formula, system, functional, remark, segregation energy from the same sort of site in bulk TiSi2 (negative if bound) at the most stable site [eV]
interstitial O at the (011) twin boundary in C54 TiSi2, "0.88 solute atoms per nm², with a the shortest axis and c the longest", RPBE, not checked against measurements, -0.72